First-principles data

Q: What does rev-vdW-DF2 give for Rh(PF$_{3}$) on Al/Rh-terminated RhAl(110) with 7.9 preadsorbed P atoms/nm² (surface cell area 1.01 nm²) (remark: the surface itself rearranges; the layer rearranges into a lower form than its reference; the search may have missed a lower arrangement of the layer)?
A: The d$_{min}$(Rh–P), adsorbate Rh to surface P is 2.30 Å, the d$_{min}$(Rh–Al), adsorbate Rh to surface Al is 2.54 Å, the shortest adsorbate-surface Rh-Rh bond length is 2.81 Å, the intramolecular Rh–P bond length of the adsorbed species is 2.19 Å and the intramolecular F–P bond length of the adsorbed species is 1.58 Å.

Task: estimate the r2SCAN ΔSCF on r2SCAN+rVV10 geometries result for a surface Zn atom (bonded to 3 O, and to P of the adsorbate; 1.4 Å below the adsorbate-free surface's top heavy atom) beside intact adsorbed PH3 on hydroxylated wurtzite ZnO(0001) with a bridging OH density of 5.6 × 10¹⁴ cm⁻² (coverage = 0.92/nm2) (remark: its lab check passed, but had no case like this; the slab has an unscreened polarization field; the slab's own field lowers the top's lines by roughly 0.2 eV against the substrate's; a bond of the surface opens).
Answer: ΔBE(Zn 2p3/2) vs. the substrate peak 0.45 eV and initial-state term of ΔE$_{B}$(Zn 2p3/2) relative to the substrate line 0.69 eV

Q: What does r2SCAN give for a nearest-neighbor Zn$_\text{Ga}$–Si$_\text{Ga}$ pair in zinc-blende GaP (charge 0, Cs symmetry, local vibrational mode: the 2nd highest of 3)?
A: The harmonic vibrational frequency is 452 cm⁻¹, the harmonic wavenumber for a supercell of 64 lattice sites with single-k-point sampling is 452 cm⁻¹ and the harmonic frequency with the defect's ²⁸Si replaced by ³⁰Si is 444 cm⁻¹.

Task: estimate the r2SCAN-D4/SMD//B3LYP-D4 with no outer waters result for the aqueous conversion of [Sn(C3H3O4)(H2O)3]⁺ (distorted seesaw, singlet, ligand bound by 1 carboxyl O, protonated at carboxyl O) to [Sn(C3H3O4)(H2O)4]⁺ (square pyramidal, singlet, ligand bound by 1 carboxyl O, protonated at carboxyl O) (balanced by liquid water; ligand, in any protonation state: malonate) (remark: not checked against measurements).
Answer: standard Gibbs free energy change at 25 °C 3.7 kJ/mol

Q: What does r2SCAN give for a nearest-neighbor Mg$_\text{Hf}$–C$_\text{O}$ pair in polar orthorhombic HfO$_{2}$ [No. 29] (charge -1, at a 3-fold site of O, C1 symmetry, local vibrational mode: the only one, mainly a stretch of O-C) (remark: its lab check passed, but had no case like this)?
A: The harmonic vibrational frequency is 953 cm⁻¹, the harmonic LVM frequency (defect carbon as ¹³C instead of ¹²C) is 929 cm⁻¹ and the ¹⁸O-labelled mode wavenumber in the harmonic approximation (label replacing one ¹⁶O at 1.43 Å from the C of the defect) is 936 cm⁻¹.

Task: estimate the r2SCAN+rVV10 on rev-vdW-DF2 geometries result for an ordered monolayer of the carboxylic acid C9H18O2 (R-COOH → RCOO* + H*, R = octyl, H* on a surface anion) on adsorbate-free RuO$_{2}$(110) (Γ = 3.4 molecules nm⁻², 2/cell) (remark: this kind of calculation missed its lab check; r2SCAN+rVV10's magnetism here may be an artefact; such changes were mostly too negative; without spin, though the layer may be magnetic).
Answer: work function shift ΔΦ on coating -0.75 eV

Task: estimate the HSE06 on r2SCAN geometries result for an O atom (neighbours Ga at 1.86 Å (which has 4 O), Ga at 1.89 Å (5 O), In at 2.10 Å (5 O); 2.72 Å from the defect) at an O vacancy (charge 0; the missing O was bonded to 2 Ga; nearest metals Ga at 1.6 Å, Ga at 1.7 Å, Ga at 2.6 Å, In at 3.3 Å and In at 3.5 Å) in amorphous oxide of In and Ga in the atomic ratio 1:2 (remark: such values missed their lab check; a learned potential made the glass).
Answer: electric quadrupole coupling constant C_Q of the O-17 nucleus 5.64 MHz and EFG asymmetry parameter η 0.52

Task: estimate the PBEsol result for Co [No. 194] (under equibiaxial tensile strain in the (0001) plane, relaxed along the normal).
Answer: true stress averaged over the two in-plane directions at ε$_{biax}$ = 12% 28.1 GPa, true stress averaged over the two in-plane directions at ε$_{biax}$ = 14% 27.8 GPa and true stress averaged over the two in-plane directions at ε$_{biax}$ = 16% 26.2 GPa